First-principles data

Within r²SCAN, the (10-13) surface of Sc2Au4ZnAl [P-3m1] is found to have a work function of 4.09 eV.
The (0001) surface of rhombohedral Hf₃O [R-3c] was studied in PBEsol, where its work function equals 4.28 eV.
The (10-10) surface of hexagonal CoRu [P6₃/mmc] was studied in r²SCAN, where its work function equals 4.68 eV.
The (100) surface of orthorhombic HfFe₂Si₂ [Pbcm] was studied in r²SCAN, where its work function equals 5.17 eV.
Within r²SCAN, the (001) surface of tetragonal NbV₂Ga [P4₂/mmc] is found to have a work function of 3.80 eV.
Within r²SCAN, the (112) surface of orthorhombic MoMn [Cmme] is found to have a work function of 4.54 eV.
The (103) surface of tetragonal Nb₂Tc [I4/mmm] was studied in r²SCAN, where its work function equals 4.45 eV.
The (10-14) surface of rhombohedral Mn₃Co₂ [R-3m] was studied in r²SCAN, where its work function equals 3.96 eV.
Within r²SCAN, the (010) surface of orthorhombic LiTa₃Ir₃AlSn₂ [Imm2] is found to have a work function of 4.46 eV.
The (101) surface of CoNi4Cu [Pmmm] was studied in r²SCAN, where its work function equals 4.93 eV.
The (011) surface of orthorhombic RuRe₂O₆ [Pbcn] was studied in r²SCAN, where its work function equals 5.05 eV.
Within r²SCAN, the (001) surface of tetragonal BiTi₁₁N₁₁ [I4/mmm] is found to have a work function of 4.51 eV.